CaAl2Si2 (P-3m1), neutral Si vacancy, under +1% of biaxial strain in the (0001) plane, 30-atom cell, from the pure elements by PET-OMAD-S (machine-learned potential) → defect formation energy 1.67 eV
cadmium zinc sulfide (CdZn$_{5}$S$_{6}$) (P3m1), neutral Zn monovacancy (site 3 of 5), vs. pure elements, 36 atoms/cell by PET-OMat-S (machine-learned potential) → defect formation energy 3.76 eV
Ti$_{3}$CN$_{2}$ (P$\bar{3}$m1), neutral B at an interstitial site, vs. pure elements, 24 atoms/cell by DFT (PBEsol) → defect formation energy 2.85 eV
InGaN2 (P-4m2), neutral N-on-Ga antisite, 32-atom cell, from the pure elements by MACE-MPA-0 (machine-learned potential) → defect formation energy 6.27 eV
MoVS$_{2}$Te$_{2}$ (P3m1), neutral vanadium monovacancy, vs. pure elements, 24 atoms/cell by SevenNet-0 (machine-learned potential) (remark: doubtful: it includes the strain energy of another functional's geometry) → defect formation energy 2.16 eV
silicon-XII, neutral vacancy (site 2 of 2), vs. pure elements, 32 atoms/cell by modified Tersoff (force field) (remark: doubtful: it relaxed to a cell whose proportions differ from the given one's by over 8%) → defect formation energy 0.37 eV
ruthenium aluminide (RuAl) (R$\bar{3}$m), neutral Al monovacancy, +1% biaxial (111) strain, 32-atom supercell, Ru-rich conditions by revPBE (remark: doubtful: it includes the strain energy of another functional's geometry) → defect formation energy 2.92 eV
Ga$_{2}$AlPSb$_{2}$ (P3m1), neutral Al monovacancy, vs. pure elements, 24 atoms/cell by DFT (PBEsol) → defect formation energy 1.81 eV
In2AlSb3 (I-4m2), neutral In vacancy, 30-atom cell, from the pure elements by DFT (PBEsol) → defect formation energy 2.29 eV
Ti$_{3}$Co$_{3}$Ge$_{2}$Si (P3), neutral Co monovacancy, vs. pure elements, 27 atoms/cell by r2SCAN meta-GGA → defect formation energy 1.60 eV
K$_{3}$ClI$_{2}$ (C2/m), neutral Cl monovacancy, biaxially strained by +2.4% in the (11$\bar{2}$0) plane (ordered-cell indices), supercell of 24 atoms, chemical potentials of the pure elements by DFT-LDA → defect formation energy 4.72 eV
InGaPAs (Pmm2), neutral As vacancy, 32-atom cell, from the pure elements by DFT (PBEsol) → defect formation energy 2.48 eV
indium gallium aluminum antimonide (In$_{4}$GaAlSb$_{6}$) (Pm), neutral In monovacancy (site 4 of 4), vs. pure elements, 24 atoms/cell by DFT (PBE) (remark: doubtful) → defect formation energy 2.24 eV
strontium mercury cadmium germanide (Sr$_{4}$HgCdGe$_{2}$) (R$\bar{3}$m), neutral Sr monovacancy (next to 3 Cd, 4 Ge and 1 Hg), vs. pure elements, 32 atoms/cell by MACE-MPA-0+D3(BJ) (machine-learned potential) → defect formation energy 1.68 eV
WMoS$_{3}$Te (P3m1), neutral Te monovacancy, vs. pure elements, 24 atoms/cell by rev-vdW-DF2 → defect formation energy 1.49 eV
Ga6P5As (Cm), neutral Ga vacancy (site 6 of 6), 36-atom cell, from the pure elements by DFT (PBE) → defect formation energy 2.79 eV